| compound | space group | system | theory | remark | result |
|---|---|---|---|---|---|
| wurtzite AlN with 25% B on the cation sublattice, the B atoms filling neighboring basal planes in turn | - | stress-free, Al36B12N48 cell | r2SCAN meta-GGA | the same calculation in HSE06 missed its lab check | theoretical band-gap energy (counting any defect levels) 3.93 eV |
| ordered Hf₀.₅Zr₀.₅O₂ | Pc | oxygen divacancy, polar orthorhombic phase, Hf and Zr in alternate (001) planes, charge -1, spin 1/2, on the O site with 2 Hf and 2 Zr at a mean 2.19 Å and the O site with 2 Hf and 2 Zr at a mean 2.19 Å, about C1 symmetry, nucleus: Zr with 6 O at 2.09 to 2.33 Å, 3.44 Å from the atom with the most spin | PBEsol on HSE06 geometries | hardly checked against measurements for such a metal; this charge is never the stable one; the orbital term is left out, and may be large; the isotropic part lacks core polarization | ⁹¹Zr anisotropic hyperfine coupling constant b (A∥ = a + 2b) 2.40 MHz |
| amorphous Ga-Zn oxide (Ga:Zn = 2:1) | - | Ga atom (neighbours O at 1.87, 1.90, 1.94 and 2.08 Å; H at 1.69 Å; nearest metal Ga at 2.85 Å; 1.69 Å from the defect) at interstitial H (charge -1; as H on metal; nearest metals Ga at 1.7 Å, Ga at 1.8 Å, Ga at 3.2 Å, Ga at 3.3 Å and Ga at 3.6 Å) | LAK ΔSCF on r2SCAN geometries | not checked against measurements; a learned potential made the glass; usually not the lowest form at this charge; includes a lasting rearrangement of the glass; without the cell's charged background, about 0.2 eV higher per unit of positive charge | ΔE_B(Ga 2p) with respect to the pristine-film Ga average -0.21 eV |
| dissociative electron attachment to gas-phase BrNO yielding O⁻ and NBr | - | - | PBE0-D3(BJ)//ωB97X-D3(BJ) | not checked against measurements | 0 K thermochemical limit for the reaction 4.02 eV |